DFT results

We ran HSE06-D3(BJ)//r2SCAN+rVV10 on the reaction O-H* + BCl3 → O-BCl2* + HCl on methylated amorphous SiO2 (a model of SiOCH), with 2.8 Si-CH3 and 1.4 OH per nm² (1.45 nm² cell) (remark: r2SCAN+rVV10 missed its lab check on barriers; one patch of a glass that a learned potential made; the slab may have a lower form) and found that its energy barrier with respect to the adsorbed state is 0.64 eV and its ΔE$_{TS}$ (vs. separated reactants) is 0.12 eV.
When the reaction GeH4(g) → GeH3* + H* (dissociative adsorption) at the two atoms of one dimer (bare Si and bare Si) on clean dimer-reconstructed Si(001)-2×1, four dimers per supercell (1.18 nm² surface cell) is calculated with rev-vdW-DF2//r2SCAN+rVV10 (remark: r2SCAN+rVV10 missed its lab check on barriers), the activation energy with respect to the adsorbed reactant is 0.37 eV, the relative energy of the transition state (zero = separated reactants) is -0.06 eV, the reverse activation energy is 2.08 eV and the ΔE‡_overall, largest rise from any state to a subsequent one is 0.37 eV.
We ran rev-vdW-DF2//r2SCAN+rVV10 on the reaction Cl* + H* → HCl(g) (recombinative desorption) at the two atoms of one dimer (Si-Cl and Ge-H) on 2×1-reconstructed Si(001), otherwise Cl-terminated (2.36 nm² surface cell) (remark: r2SCAN+rVV10 missed its lab check on barriers) and found that its activation barrier is 1.88 eV, its reverse activation barrier measured from the adsorbed final state is 0.19 eV and its overall kinetic barrier for reaction and desorption (largest cumulative climb between any state and a later one) is 2.31 eV.
We ran HSE06-D3(BJ)//r2SCAN+rVV10 with a CCSD(T) cluster correction on the etch step (*N)2(*NH)SiF + HF(g) + NH3(g) → (*N)2SiF2···*NH2 + NH3(g) (HF adding across the Si-N back bond (to *NH), with NH3 as the proton's relay) on (0001) face of beta-Si$_3$N$_4$ bearing 6.0 fluorine atoms and 6.0 NH groups per square nanometer (1.50 nm² surface cell) (remark: r2SCAN+rVV10 missed its lab check on barriers) and found that its reaction barrier measured from the adsorbed initial state is 1.30 eV, its transition state energy E$_{TS}$ referenced to the free reactants is 0.29 eV, its E(TS) − E(adsorbed products) is 0.41 eV and its overall barrier height (greatest energy of any state above any preceding one, desorption steps included) is 1.35 eV.